Computed values

Formula  Symmetry  System  Theory  Remark  Result  experimental value
B2NP  No. 26  (001) plane strained biaxially by +3.6%  r2SCAN  -  longest P–X distance (X = first-shell neighbor) 2.022 Å; perpendicular strain ε⊥ along the (001) normal -0.430 %  -
RbK4AuBi2  No. 166  -  PBEsol  -  elastic constant C13 4.74 GPa; elastic constant C33 36.03 GPa; elastic constant C44 1.12 GPa; isotropic Poisson ratio (VRH) 0.361  -
D022 VAl3  -  (110) plane strained biaxially by +0.5%  LDA  -  density of states N(E) averaged over approximately EF ± 0.2 eV 0.245 states/eV per atom; average Fermi velocity 2.054 10⁵ m/s; strain-induced change in total energy 0.744 meV per atom; mean in-plane normal stress in the tension-positive convention 1.700 GPa  -
chalcopyrite AgAlSe2  I-42d  at 1.5 GPa  HISS+SOC  -  calculated lowest direct band-gap energy E_dir 2.812 eV  AgAlSe2 (chalcopyrite, I-42d) at ambient pressure: band gap 2.55 eV
GaAl2P2As  No. 156  (0001) plane strained biaxially by +2.25%, remaining dimensions unchanged  r2SCAN  -  strain-induced change in total energy 13.32 meV per atom; mean in-plane normal stress in the tension-positive convention 4.334 GPa  -
GeSi2  No. 141  (001) plane strained biaxially by +0.8%  PBEsol  -  strain-induced change in total energy 1.285 meV per atom; mean in-plane normal stress in the tension-positive convention 1.226 GPa  -
Ru4NiPdAl4  No. 38  -  HISS  -  V/N 13.1 A^3/atom  -
SrTiPt2In  No. 119  -  WC  -  calculated band gap Eg 0.00 eV  -
TiSi2-type TiGe2  -  (001) plane strained biaxially by +1%, remaining dimensions unchanged  LDA  -  density of states N(E) averaged over approximately EF ± 0.2 eV 0.345 states/eV per atom; strain-induced change in total energy 2.480 meV per atom; mean in-plane normal stress in the tension-positive convention 2.634 GPa  -
HfTaN  No. 31  -  MACE-MPA-0 (machine-learned potential)  without LO-TO splitting  highest optical phonon frequency at Γ 494 1/cm  -
WRu3C4  No. 160  -  r2SCAN  -  formation energy from the elements 0.43 eV/atom  -
Pb2SSe  No. 12  (001) plane strained biaxially by -3%, remaining dimensions unchanged  PBEsol  -  minimum optical phonon frequency ω_min at the Γ point (imaginary modes negative) 50.64 1/cm  -
HgMg4SSe4  R3m  -  HSE06  -  calculated lowest direct band-gap energy E_dir 1.704 eV  -
Sc2PbZrO6  No. 146  -  HSE06  -  calculated band gap Eg 4.35 eV  -
KHIBr  No. 186  -  HSE06  -  calculated band gap Eg 5.12 eV  -
Li2LaBiSeS3  No. 6  -  r2SCAN  -  calculated band gap Eg 1.93 eV  -
Sn5Si2C  No. 156  -  HSE06  -  density of states N(E) averaged over approximately EF ± 0.2 eV 0.139 states/eV per atom; polycrystalline shear modulus in the Voigt-Reuss-Hill approximation 32.71 GPa; polycrystalline Young's modulus (Hill) 83.23 GPa; elastic constant C11 99.08 GPa; elastic constant C12 43.13 GPa; elastic constant C13 30.51 GPa  -
CsRb2KI4  No. 65  -  LDA  -  bulk modulus B0 18 GPa  -
MnNi2Pt9  P-3m1  -  PBEsol  -  crystal density 18.83 g/cm^3; average nearest-neighbour interatomic distance 2.701 Å; lattice parameter a 5.432 Å; unit cell dimension c 6.653 Å; average distance between Mn and its 12 nearest neighbours 2.720 Å; average distance between Ni and its 12 nearest neighbours 2.714 Å  -
BaSr3Li4Sb4  No. 12  -  PBEsol  without LO-TO splitting  highest optical phonon frequency at Γ 380 1/cm  -
Ti4RhIn  No. 123  -  PBEsol  without LO-TO splitting  highest optical phonon frequency at Γ 314 1/cm  -
Mn2Co3In  No. 65  -  PET-OMat-S (machine-learned potential)  -  formation energy from the elements 0.05 eV/atom  -
ScGaAl2N4  No. 99  P = 6 GPa  PBEsol  -  V/N 9.2 A^3/atom  -
LaCo2BSi  I4mm  -  PBEsol  -  density of states N(E) averaged over approximately EF ± 0.4 eV 0.552 states/eV per atom; Γ-point frequency of the computational cell's topmost phonon branch 586.4 1/cm  -
B2 CoFe  No. 221  -  r2SCAN+rVV10  -  magnetic moment 2.40 μB/atom  saturation moment per atom 2.35 μB (CsCl type (B2), atomically ordered)
Hf5Ru3  No. 123  -  vdW-DF3-opt1  -  formation energy from the elements -0.58 eV/atom  -
InAl3Sb4  No. 8  -  PBEsol  -  V/N 30.4 A^3/atom  -
Sr2BiSbO6  No. 148  P = 2 GPa  DD-RSH-CAM  -  calculated band gap Eg 4.18 eV  -
TaAgPd  No. 40  -  SevenNet-0 (machine-learned potential)  -  V/N 16.8 A^3/atom  -
HfZrGe  P4/nmm  -  r2SCAN  -  crystal density 9.613 g/cm^3; average nearest-neighbour interatomic distance 2.764 Å; lattice parameter a 3.930 Å; unit cell dimension c 7.658 Å; avg. NN distance at the Hf site (5 neighbors) 2.835 Å  -
PbMgSSe  C2/m  -  r2SCAN  without LO-TO splitting  highest optical phonon frequency at Γ 240 1/cm  -
PdPt3Zn4  No. 123  -  HSE06  without LO-TO splitting  highest optical phonon frequency at Γ 213 1/cm  -